When the point defect Sc_{Zr} in ZrHfO4 in Pmn2_1 (1-in-4 replacement) is calculated with DFT-r2SCAN, the substitutional energy is 2.75 eV.
When the point defect Si_{In} in Ga2InSc3N6 in Cm (1-in-4 replacement) is calculated with MACE-MPA-0 (machine-learned potential), the substitutional energy is -1.00 eV.
We ran DFT-PBEsol on the point defect W_{Mo} in AgMo in P2_1/m (1-in-16 replacement) and found that its substitutional energy is 0.22 eV.
We ran PET-MAD-S 1.6+D3(BJ) (machine-learned potential) on the point defect Zn_{Au} in CuAuO in Cmme (1-in-8 replacement) and found that its substitutional energy is -1.26 eV.
We ran DFT-PBEsol on the point defect Ge_{Al} (site 2 of 2) in Al2In4N5P in Cm (1-in-4 replacement) and found that its substitutional energy is 2.64 eV.
When the point defect Ge_{Si} in GaV6Si in Pm-3 (1-in-4 replacement) is calculated with DFT-PBE, the substitutional energy is 0.49 eV.
We ran DFT-PBE on the point defect Ge_{Sb} in Ag3SbSe3 in R3c (1-in-4 replacement) and found that its substitutional energy is 0.41 eV.
We ran PET-OMAD-S (machine-learned potential) on the point defect Mo_{W} in WTiCS in P-6m2 (1-in-8 replacement) and found that its substitutional energy is -0.55 eV.
We ran DFT-PBE on the point defect Sn_{Bi} in BiNaTe2 in R-3m (1-in-7 replacement) and found that its substitutional energy is 0.42 eV.
When the point defect B_{Ge} in Si4GeC3 in P-43m (1-in-4 replacement) is calculated with DFT-PBEsol (remark: doubtful: it includes the strain energy of another functional's geometry), the substitutional energy is -1.90 eV.
We ran WC on the point defect H_{C} in Na5C3N6 in Im-3m (1-in-6 replacement) and found that its substitutional energy is 6.12 eV.
We ran DFT-PBEsol on P substituting for Sb in Au5Sb in R32 (1 in 4) and found that its substitutional energy is 0.78 eV.
When the point defect In_{Ga} in chalcopyrite GaCuSe2 (1-in-8 replacement) is calculated with DFT-r2SCAN (remark: doubtful: it includes the strain energy of another functional's geometry), the substitutional energy is 0.16 eV.
When the point defect O_{N} (site 4 of 4) in AlGa2N2P in P3m1 (1-in-12 replacement) is calculated with SevenNet-0 (machine-learned potential) (remark: doubtful: it relaxed to a cell whose proportions differ from the given one's by over 8%), the substitutional energy is -1.80 eV.
We ran MACE-MPA-0 (machine-learned potential) on the point defect Ag_{Sr} in Cu2SrO2 in Fddd (1-in-6 replacement) and found that its substitutional energy is 4.53 eV.
We ran DFT (LDA) on the point defect Hg_{Al} (next to 2 As and 2 P) in Al4PAs3 in Amm2 (1-in-32 replacement) (remark: doubtful: it includes the strain energy of another functional's geometry) and found that its substitutional energy is 1.97 eV.
We ran optB88-vdW on the point defect Sb_{Ge} in GeSi2C2Sn in P3m1 (1-in-9 replacement) (remark: doubtful: it includes the strain energy of another functional's geometry) and found that its substitutional energy is 1.66 eV.
We ran DFT-r2SCAN on Ge substituting for Sb in La5Sb3 in P63/mcm (1 in 12) and found that its substitutional energy is 1.07 eV.
We ran MACE-MPA-0 (machine-learned potential) on In substituting for Au in ScAuGe in P63mc (1 in 12) and found that its substitutional energy is 1.64 eV.
We ran optB88-vdW on the point defect Bi_{Ta} (next to 3 S and 3 Se) in WTaS2Se2 in P3m1 (1-in-6 replacement) (remark: doubtful: it includes the strain energy of another functional's geometry) and found that its substitutional energy is 4.91 eV.
When the point defect Cs_{K} in ZnMgK2F6 in I4/mmm (1-in-6 replacement) is calculated with MACE-MPA-0 (machine-learned potential), the substitutional energy is 0.60 eV.
We ran revPBE on the point defect P_{S} (site 2 of 2) in Pb4S3Se in R-3m (1-in-12 replacement) (remark: doubtful: it includes the strain energy of another functional's geometry) and found that its substitutional energy is 1.75 eV.
We ran DFT-PBE on the point defect N_{O} in cubic ZrOS (1-in-8 replacement) (remark: doubtful: it includes the strain energy of another functional's geometry) and found that its substitutional energy is 4.73 eV.
When the point defect Mo_{Nb} in NbZr2C2N in P-3m1 (1-in-4 replacement) is calculated with DFT-r2SCAN, the substitutional energy is 1.41 eV.